Computed values

Compound; Symmetry; System; Theory; Remark; Result
amorphous As2Se3; -; reaction Se-Se + HF → Se-F + H-Se of one molecule with one Se-Se bond, at one 2.35 Å bond picked for a low transition state, for a low product and as typical, with the attacked Se bonded to 1 Se and 1 As, and the leaving Se to 1 Se and 1 As at an angle of 101° to the bond; r2SCAN+rVV10; "a learned potential made the glass; other bonds change too; the attacked bond doesn't fully break"; zero-point correction to the reaction energy (from the free gas and the empty glass) -0.02 eV
surface reaction HCOOH_ads → COOH_ads + H_ads on Ru(10-15) with 8.9 × 10¹⁴ cm⁻² of preadsorbed O; -; 1.35 nm² of surface per periodic cell; rev-vdW-DF2; "the layer rearranges into a higher form than its reference, and a lower one may exist; the search may have missed a lower arrangement of the layer"; "C-H distance in the transition state (breaking bond) 1.40 Å; magnitude of the transition state's imaginary frequency (rigid slab) 263 cm-1; net Bader charge on the adsorbate in the transition state -0.15 e; zero-point correction to the forward barrier -0.15 eV"
(Ca, Nb)-codoped t-HfO2 (P42/nmc) with dopants on 6.25% and 12.5% of cation sites, respectively; -; 0 GPa, Hf26Nb4Ca2O64 quasirandom supercell, single configuration; DFT (PBEsol); "the same calculation in r2SCAN+rVV10 missed its lab check; the tetragonal cell is distorted, and is tetragonal only on average"; energy relative to the polar Pca21 phase 38.9 meV per formula unit
a-InGaZnO (In:Ga:Zn = 2:3:1); -; "O atom (bonded to 1 In and 2 Ga; 3.19 Å from the defect) at an O vacancy holding two H (charge +2; as one H on metal and a hydroxyl; the missing O was bonded to 2 In and 2 Ga; nearest metals Ga at 1.9 Å, Ga at 2.4 Å, In at 2.5 Å, In at 3.0 Å and In at 3.4 Å)"; LAK on r2SCAN geometries; "such values missed their lab check; a learned potential made the glass"; quadrupole coupling C_Q of ¹⁷O 5.61 MHz
monoclinic HfO2; P21/c; Tc on Hf's site, charge -2, spin 1/2, about C1 symmetry, nucleus: Tc with 6 O at 2.07 to 2.33 Å, part of the defect and with the most spin; HSE06 hybrid DFT; -; "net spin on the atom (in its Voronoi cell) 0.877 electrons; net s spin on the atom (in its PAW sphere) 0.003 electrons; net p spin on the atom (in its PAW sphere) 0.001 electrons; net d spin on the atom (in its PAW sphere) 0.804 electrons; net f spin on the atom (in its PAW sphere) 0.001 electrons"
Si–O bond cleavage in Si(OH)F2-OSiH3 (a cluster model of SiO2) by H3PO4 in aqueous solution; -; plus 4 explicit H2O, etchant conc. 1 M, proceeding associatively; ωB97M-V/SMD//B3LYP-D4; this method missed its lab check; "electronic energy of the reactant complex relative to the separated reactants -49.3 kJ/mol; electronic energy of the first transition state relative to the separated reactants (Si-O forms) -30.8 kJ/mol; electronic energy of the first intermediate relative to the separated reactants (adduct) -48.4 kJ/mol; electronic energy of the second transition state relative to the separated reactants (H transfer) -22.3 kJ/mol; electronic energy of the second intermediate relative to the separated reactants (adduct) -25.1 kJ/mol; electronic energy of the third transition state relative to the separated reactants (Si-O breaks) -16.9 kJ/mol"
Al(C2H5)2(EtCp) adsorbed on Al-terminated NiAl(100); -; -; optB88-vdW//rev-vdW-DF2; "the same calculation in rev-vdW-DF2 missed its lab check; an adsorbate's ring lies on the surface, and has nearly left its metal; some starts fell apart, so it may be short-lived"; "adsorption energy (negative if bound) -3.00 eV; formation energy (against Al(s), CH4(g) and H2(g)) 6.50 eV"
α-cristobalite SiO2(101) with 4.9 single silanols per nm²; -; "reaction O-GaCl2* + H → O-GaCl* + HCl (ligand's removal by a hydrogen atom; following O-H* + GaCl3 → O-GaCl2* + HCl; the grafted Ga is bonded to one O and one OH of the surface), 1.63 nm² cell"; r2SCAN+rVV10; not checked against measurements; "activation barrier (from the adsorbed state) 0.40 eV; transition-state energy (relative to the separated reactants) 0.30 eV; reverse barrier (from the adsorbed products) 0.71 eV; overall barrier (largest rise from any state to a later one, desorption included) 0.40 eV"
2H-MoTe2 (P63/mmc) with N on 1% of the Te sites (2.6×10²⁰ cm⁻³); -; bulk layered crystal, periodic array of neutral dopants, at the undoped r2SCAN+rVV10 lattice, no spin-orbit coupling; TASK on r2SCAN+rVV10 geometries; "not checked against measurements; its carriers are neither clearly free nor bound; the valence band edge is ill-defined"; "theoretical mean energy of the majority-spin impurity band in the gap (above the valence band edge) 0.11 eV; theoretical bottom of the majority-spin impurity band in the gap (above the valence band edge) 0.09 eV; theoretical top of the majority-spin impurity band in the gap (above the valence band edge) 0.13 eV; filling of the majority-spin impurity band in the gap 97 %; share on N of the majority-spin impurity band in the gap 7 %; share on N's neighbors of the majority-spin impurity band in the gap 14 %"
Al solute at the Σ5 (210)[001] STGB in bcc W; -; substitutional (W replaced), solute loading 1.11 atoms per nm²; LAK + Landauer transport; "the same calculation in r2SCAN missed its lab check on pure metals' clean boundaries; may not be converged"; "specific resistance added to the clean boundary's 0.15 fΩ m²; specific resistance 1.74 fΩ m²; mean electron reflection probability 56.6 %; Landauer conductance per area 0.3243 ×10¹⁵ S/m²"
the gas-phase protolysis Ru(Me-amd)2(CO)2 + N2H4 → Ru(Me-amd)(NH2NH)(CO)2 + HMe-amd; -; HMe-amd: N,N'-dimethylacetamidine, Me-amd: N,N'-dimethylacetamidinate; transition-state theory with Eckart tunneling on PW6B95-D3(BJ)//ωB97X-D3(BJ); "the same calculation in ωB97M-V missed its lab check on rates; overstated, as the saddle lies below the reactants"; "log10 of the rate constant in cm³ molecule⁻¹ s⁻¹ (100 °C, high-pressure limit) -15.9; log10 of the rate constant in cm³ molecule⁻¹ s⁻¹ (200 °C, high-pressure limit) -14.7; log10 of the rate constant in cm³ molecule⁻¹ s⁻¹ (300 °C, high-pressure limit) -14.6; log10 of the rate constant in cm³ molecule⁻¹ s⁻¹ (400 °C, high-pressure limit) -14.6"
InF3(01-12) surface; -; ligand transfer F* + AlCl2(CH3) → Cl* + AlFCl(CH3), which hands Cl to a top In atom (originally bonded to 6 F), simulation cell with a 1.17 nm² cross-section parallel to the surface; rev-vdW-DF2//r2SCAN+rVV10; "r2SCAN+rVV10 missed its lab check on barriers; no saddle was found; the barrier from the intact adsorbed state is unknown; the path is probably at a poor site"; overall barrier (largest rise from any state to a later one, desorption included) 1.19 eV
MgO; Fm-3m; Li on Mg's site next to a vacancy of O, charge 0, spin 1/2, about C4v symmetry, nucleus: Mg with 5 O at 2.03 to 2.09 Å, with the most spin; HSE06 hybrid DFT; -; "quadrupole coupling eQVzz/h of ²⁵Mg 5.17 MHz; field-gradient asymmetry η 0.00; net spin on the atom (in its Voronoi cell) 0.153 electrons; net s spin on the atom (in its PAW sphere) 0.007 electrons; net p spin on the atom (in its PAW sphere) 0.009 electrons; net d spin on the atom (in its PAW sphere) 0.004 electrons"
an N vacancy with added 2 H near the interface of Si3N4 on the polar faces of Al0.25Ga0.75N; -; 1.2 Å into the amorphous Si3N4 from interface 1, the metal face, (0001), of Al0.25Ga0.75N against Si3N4; r2SCAN meta-GGA; "one site in one model; not checked against measurements"; "binding energy (positive if bound) relative to 2 free H atoms (charge +2 before and after) 5.69 eV; binding energy (positive if bound) relative to 2 free H atoms (charge +1 before and after) 5.49 eV; binding energy (positive if bound) relative to 2 free H atoms (charge 0 before and after) 4.48 eV; binding energy (positive if bound) relative to 2 free H atoms (charge -1 before and after) 4.61 eV; binding energy (positive if bound) relative to 2 free H atoms (Fermi level at mid-gap of Al0.25Ga0.75N) 5.49 eV; binding energy (positive if bound) relative to 2 free H atoms (Fermi level at the CBM of Al0.25Ga0.75N) 4.61 eV"
near-interface hydrogen interstitial in a-Al2O3/ML-MoS2; -; site 0.3 Å deep in the MoS2 monolayer from interface 2, bound to 1 O (charge +1) or to 1 S (charge -1); HSE06+D3(BJ); one site in one model; "net spin moment (charge state 0) 1 μB; length of the H atom's shortest bond, to S (charge state 0) 1.378 Å; intrinsic atomic orbital (IAO) charge of the H atom (charge state 0) 0.13 e; largest Hirshfeld spin of one atom, on Mo (charge state 0) 0.69 μB"
GaN(10-10) with F on all top-layer Ga sites and H on all top-layer N sites, one atom per site; -; recoil ejection of H from the surface, PKA: H with 1 H–N bond to the surface, depth from topmost atom: 0.65 Å, E_PKA = 5.469 eV, direction: outward normal, cell: 0.99 nm², temperature: 0 K, one trajectory; r2SCAN molecular dynamics; -; "magnetic moment within the H's atomic spheres (at 1.79 fs) 0.00 μB; magnetic moment within the H's atomic spheres (at 4.33 fs) 0.22 μB; magnetic moment within the H's atomic spheres (at 8.36 fs) 0.32 μB; magnetic moment within the H's atomic spheres (at 14.17 fs) 0.36 μB; magnetic moment within the H's atomic spheres (at 21.49 fs) 0.37 μB"
hydroxylated wurtzite ZnO(0001) surface with 5.6 OH per nm² in bridge sites; -; "surface O atom (bonded to H and 2 Zn; accepting an H bond from O; 0.2 Å above the adsorbate-free surface's top heavy atom) beside the adsorbed product of the step O-H* + InMe2(dmp) → O-InMe(dmp)* + CH4 (dmp = 3-dimethylaminopropyl), surface coverage 0.92 nm⁻²"; PBEsol ΔSCF on r2SCAN+rVV10 geometries; "its lab check passed, but had no case like this; the slab has an unscreened polarization field; the slab's own field lowers the top's lines by roughly 0.2 eV against the substrate's; the product may have lower forms"; "core-level O 1s binding energy (from the vacuum level of the adsorbate-free surface, calibrated to one measured line) 534.52 eV; core-level O 1s binding-energy shift (relative to the substrate's own line) 0.99 eV"
amorphous Ga-Zn-O with Ga:Zn = 2:1; -; "O atom (bonded to 1 Ga and 2 Zn; 3.73 Å from the defect) at an O vacancy (charge 0; the missing O was bonded to 2 Ga and 1 Zn; nearest metals Ga at 1.6 Å, Zn at 1.8 Å, Ga at 2.3 Å, Ga at 2.5 Å and Zn at 3.4 Å)"; r2SCAN meta-GGA; "such values missed their lab check; a learned potential made the glass"; "quadrupole coupling C_Q of ¹⁷O 4.09 MHz; field-gradient asymmetry η 0.52"
hexagonal La2O3(0001) with no adsorbates; -; "etch step *OH + *OH → *O + H2O(g) (H2O forming from OH and a neighbouring OH; once the site has reacted with 2 HBr), computational cell spanning 1.20 nm² in the surface plane"; HSE06-D3(BJ)//r2SCAN+rVV10; "not checked against measurements; the initial surface may have a lower form"; activation barrier 1.12 eV
Ir(111) with no preadsorbed species; -; loss peak (mostly the C-H stretch of CH3 bonded to O) in the infrared difference spectrum (after less before, reacting groups only, field normal to the surface, 20 cm-1 line width) of the step OMe* + H* → MeOH (earlier: MeOH dissociates at a bond to H), cell covering 1.0 square nanometres; r2SCAN+rVV10; "such values missed their lab check in r2SCAN+rVV10; the product may have lower forms"; harmonic wavenumber 3031 cm-1
Ni2Al3; P-3m1; Hf on Ni's site, rich limits set by the pure elements or spontaneous vacancies, ignoring other compounds; RPBE on r2SCAN geometries; "not checked against measurements; may not be converged with the cell's size"; "solution energy (Ni-rich, Hf from bulk Hf) 3.68 eV; solution energy (Al-rich, Hf from bulk Hf) 2.19 eV"
dissociation of adsorbed CH3CH(CH3)OH into adsorbed CH3CH(CH2)OH and H on Mo(110) at an EtCp precoverage of 2.3 nm⁻²; -; 1.75 nm² of surface per periodic cell; r2SCAN+rVV10//rev-vdW-DF2; the same calculation in rev-vdW-DF2 missed its lab check on clean surfaces' barriers; "activation barrier from the adsorbed reactant 0.98 eV; energy of the transition state relative to the gas-phase reactant 0.21 eV"
zinc-blende GaAs; F-43m; vanadium (V, which isn't a vacancy) on Ga's site, charge 0, spin 1, about Td symmetry, nucleus: V with 4 As at 2.47 Å, part of the defect and with the most spin; PBEsol on HSE06 geometries; "transition-metal guests' couplings missed their lab check; the orbital term is left out, and may be large"; "isotropic ⁵¹V hyperfine coupling a -49.1 MHz; axial ⁵¹V hyperfine coupling b (A∥ = a + 2b) 0.00 MHz"
β-Si3N4(0001) terminated with 6.0 NH2 and 6.0 NH groups per nm²; -; "reaction N-SiH(NH2)2* + NH3 → N-Si(NH2)3* + H2 (co-reactant's ligand exchange; following N-H* + SiH2Cl2 → N-SiH2Cl* + HCl and then N-SiH2Cl* + NH3 → N-SiH2(NH2)* + HCl and then N-SiH2(NH2)* + NH3 → N-SiH(NH2)2* + H2; the grafted Si is bonded to one NH of the surface), calculated in a cell of 1.50 square nanometers"; RPBE//r2SCAN+rVV10; "r2SCAN+rVV10 missed its lab check on barriers; a higher saddle may lie on the way"; "activation barrier (from the adsorbed state) 1.80 eV; transition-state energy (relative to the separated reactants) 1.81 eV; reverse barrier (from the adsorbed products) 2.03 eV"
formation of MoO2(GeH2Cl)Cl from MoO2Cl2 and GeH2 via gas-phase insertion; -; -; ωB97X-D3(BJ); -; "Hirshfeld charge on the Mo in the product 0.78 e; Hirshfeld charge on the Ge in the product 0.21 e"
Hf0.5Zr0.5O2 in the polar orthorhombic (Pca2₁) phase with anion-site N (3.12%) and compensating vacancies on 1.56% of the O sites; -; ε_biax = -2%, (001) film, one Hf16Zr16O61N2 SQS, monodomain, axes: 1 long, 3 along P (P = 0 in fluorite); r2SCAN meta-GGA; not checked against measurements; "elastic constant C11 446 GPa; elastic constant C22 409 GPa; elastic constant C33 434 GPa; elastic constant C23 155 GPa; elastic constant C13 138 GPa; elastic constant C12 197 GPa"
bare (111)-oriented copper surface; -; "C atom (bonded to H and 2 C; one of 5 alike) of intact adsorbed SiPh(OMe)3, surface coverage 0.67 nm⁻²"; PBEsol ΔSCF on r2SCAN+rVV10 geometries; its lab check passed, but had no case like this; core-level C 1s binding energy (from the Fermi level, calibrated to one measured line) 284.34 eV
gaseous FeCpEt(CO)2; -; name: dicarbonyl(cyclopentadienyl)(ethyl)iron; binary-encounter-Bethe (BEB) theory on Hartree-Fock orbitals with an ωB97M-V threshold; not checked against measurements; "total electron-impact ionization cross section at 8 eV 0.0534 Å²; total electron-impact ionization cross section at 10 eV 0.522 Å²; total electron-impact ionization cross section at 12 eV 1.53 Å²; total electron-impact ionization cross section at 15 eV 3.20 Å²; total electron-impact ionization cross section at 20 eV 7.23 Å²; total electron-impact ionization cross section at 30 eV 14.5 Å²"
cubic Sc2O3; -; N-N pair (N_O–N_O), charge +1, C2 symmetry, atom: the other of the defect's two N, with 1 N and 3 Sc as neighbours; r2SCAN meta-GGA; -; "single-atom (Einstein) wavenumber (stiffest axis, with all other atoms held) 817 cm-1; single-atom (Einstein) wavenumber (middle axis, with all other atoms held) 486 cm-1; single-atom (Einstein) wavenumber (softest axis, with all other atoms held) 292 cm-1"
O adsorbed on clean InP(110), coverage 0.7 nm⁻²; -; reaction 1/2 O2(g) → O(surface), simulation cell with a 1.47 nm² cross-section parallel to the surface; r2SCAN+rVV10; "this method missed its lab check on metals; this coverage is unstable against its neighbours, or a lower structure was missed"; mean reaction energy (from zero up to this coverage) -1.71 eV
SiO2/4H-SiC stack with (0001) and (000-1) interfaces (model 4); -; "C atom (bonded to 1 H at 1.09 Å and 3 C at 1.63 to 1.65 Å; bonded to the added H; 0.9 Å into the 4H-SiC from the interface at the Si face (0001) of 4H-SiC) at a regular C-C bond with added 2 H (charge +2; 0.1 Å into the 4H-SiC from the interface at the Si face (0001) of 4H-SiC) in a stack"; HSE06 ΔSCF; "atoms' shifts narrowly missed their lab check; one small model of the interface; a bond of the stack has broken; the named bond stays whole, and another breaks"; core-level C 1s binding-energy shift (relative to the mean line inside the 4H-SiC without the defect) 3.72 eV
HfSSe(Se-Hf-S)/ZrS2, halfway between AbC AbC and AbC BcA, HfSSe on top and its atoms listed from the bottom; -; site order bottom to top, uppercase = anion, coherently strained layers; rev-vdW-DF2; "not checked against measurements; sensitive to the choice of valence shells"; "energy relative to AbC AbC stacking 29.04 meV per unit cell; interlayer spacing between the facing atomic planes 3.131 Å"